Simulation summary

r2SCAN+rVV10 gives P63/mmc Ru(0001) on P-3m1 ZrTe2(0001) a work of interfacial separation of 1.54 J/m2, a minimum interfacial distance of 2.60 Å and a work function difference (Ru minus ZrTe2) of 0.192 eV.
r2SCAN+rVV10 with HSE06 band edges gives a ZrSeS/molybdenum ditelluride heterobilayer a conduction band offset ΔEc (positive if lower in MoTe2) of -1.01 eV.
r²SCAN gives α-FeSi2/aluminum phosphide (001) an interface energy E_int of 1.40 J/m2.
r2SCAN+rVV10 with HSE06 band edges gives the cubic cadmium selenide (110)/gadolinium oxide (110) heterointerface (remark: 4f levels left out) a valence band offset ΔEv (positive if lower in Gd2O3) of 1.73 eV and a conduction band offset ΔEc (positive if lower in Gd2O3) of -2.27 eV.
r2SCAN+rVV10 gives tantalum carbide (100) with a titanium carbide (100) overlayer a work of interfacial separation of 4.51 J/m2, a minimum interfacial distance of 2.15 Å and a work function difference (TiC minus TaC) of 0.968 eV.
r2SCAN+rVV10 with HSE06 band edges predicts that nickel(111) on aluminum nitride (0001)A (remark: this method failed a lab check: a barrier's change between two metals on one substrate) has a Schottky barrier to the conduction band of 2.99 eV and a Schottky barrier to the valence band of 2.66 eV.
r2SCAN+rVV10 with HSE06 band edges gives P63/mmc WSe2(0001) on P42/mnm MgH2(100), fit 2 a valence band offset ΔEv (positive if lower in MgH2) of 1.75 eV and a conduction band offset ΔEc (positive if lower in MgH2) of -1.71 eV.
r2SCAN+rVV10 gives a molybdenum ditelluride/tungsten ditelluride heterobilayer an adhesion energy of 17.1 meV/Å^2, a vdW gap width of 3.90 Å and a dipole-induced potential step at the interface of 0.0470 eV.
r2SCAN+rVV10 predicts that hexagonal zinc sulfide (10-10) [4H polytype] with a lithium fluoride (100) overlayer has a work of interfacial separation of 0.333 J/m2, a minimum interfacial distance of 2.08 Å and an interfacial dipole shift of -1.29 eV.
r2SCAN+rVV10 predicts that the zirconium ditelluride–single-layer hafnium disulfide interface has a work of adhesion W_adh for rigid separation of 0.233 J/m2, a height of the monolayer above the substrate surface of 3.47 Å, a work function Φ of the contact of 5.03 eV and a vacuum level change (sheet-covered minus bare surface) of 0.149 eV.
r2SCAN+rVV10 predicts that barium hexafluorogermanate (10-10) with an aluminum(100) overlayer, fit 4 (remark: this method failed a lab check: work of separation) has a work of interfacial separation of 0.214 J/m2.
HSE06 with spin–orbit coupling predicts that Si0.25Ge0.75/Si0.59375Ge0.40625 on Si0.25Ge0.75(001) has a conduction band offset ΔEc (positive if lower in Si0.25Ge0.75) of -0.355 eV, a valence band offset ΔEv (positive if lower in Si0.59375Ge0.40625) of 0.203 eV, a calculated bandgap of Si0.25Ge0.75 of 0.925 eV and a calculated bandgap of Si0.59375Ge0.40625 of 0.772 eV.
r2SCAN+rVV10 predicts that barium fluoride (110) with an iridium oxide (100) overlayer has a minimum interfacial distance of 2.01 Å and an interfacial dipole shift of 3.51 eV.
r²SCAN predicts that orthorhombic ZrLa2K2O6 in #63 has a shear modulus of 25 GPa and an elastic modulus (E) of 65 GPa.
r2SCAN+rVV10 with HSE06 band edges predicts that the lanthanum oxysulfide (0001)/calcium magnesium nitride (10-11) heterointerface, fit 4 has a valence band offset ΔEv (positive if lower in CaMg2N2) of -1.82 eV and a conduction band offset ΔEc (positive if lower in CaMg2N2) of -1.04 eV.
r²SCAN predicts that tetragonal HfBe2F8 in #142 has an in-plane strain for the best match to the Ge(001) substrate without symmetry breaking of 1.6 %, a smallest commensurate supercell area on Ge(001) with at most 2% strain of 64 Å², a misfit strain for the best simple symmetry-preserving match to Ge(001) of 1.6 % and a lattice mismatch strain with Ge(001) at the best simple match of 1.6 %.
HSE06 with spin–orbit coupling gives Ge/Al0.75Ga0.25As0.375P0.625 on GaAs(110) a valence band offset ΔEv (positive if lower in Al0.75Ga0.25As0.375P0.625) of 1.28 eV, a calculated bandgap of Ge of 0.711 eV and a calculated bandgap of Al0.75Ga0.25As0.375P0.625 of 1.98 eV.
r2SCAN+rVV10 with HSE06 band edges predicts that the beryllium fluoride (10-11)/magnesium stannide (110) heterointerface has a valence band offset ΔEv (positive if lower in Mg2Sn) of -7.98 eV and a conduction band offset ΔEc (positive if lower in Mg2Sn) of 3.05 eV.
r2SCAN+rVV10 predicts that aluminum antimonide (111)A with a Ti6O(0001) overlayer, fit 2 (remark: this method failed a lab check: work of separation) has a work of interfacial separation of 2.76 J/m2.
r2SCAN+rVV10 gives Fm-3m Au(110) on P4/mmm TiAl(110), fit 3 a work of interfacial separation of 3.39 J/m2, a minimum interfacial distance of 2.40 Å and a work function difference (Au minus TiAl) of 0.845 eV.
r2SCAN+rVV10 with HSE06 band edges gives Fm-3m CaF2(110) on Pnma MoO3(100) a valence band offset ΔEv (positive if lower in MoO3) of 1.01 eV and a conduction band offset ΔEc (positive if lower in MoO3) of 7.30 eV.
a dielectric-dependent hybrid with spin–orbit coupling gives the interface of PbSnxTi1−xO3 (x = 0.75) with calcium stannate on a (001) PbSn0.75Ti0.25O3 substrate (remark: this method failed a lab check: barrier for electrons) a conduction band offset ΔEc (positive if lower in PbSn0.75Ti0.25O3) of -0.0893 eV.
HSE06 with spin–orbit coupling predicts that In0.3125Ga0.6875As0.0625Sb0.9375/In0.25Al0.625Ga0.125As0.3125Sb0.6875 on GaSb(001) has a valence band offset ΔEv (positive if lower in In0.25Al0.625Ga0.125As0.3125Sb0.6875) of 0.478 eV and a calculated bandgap of In0.3125Ga0.6875As0.0625Sb0.9375 of 0.311 eV.
r2SCAN with HSE06 band edges predicts that titanium nitride/InGaP2(001) (remark: this method failed a lab check: a barrier's change between two contacts on one III–V crystal; this method failed a lab check: a barrier's change between two nitrides or other such compounds on Si or Ge) has a Schottky barrier to the conduction band of 1.06 eV and a Schottky barrier to the valence band of 0.677 eV.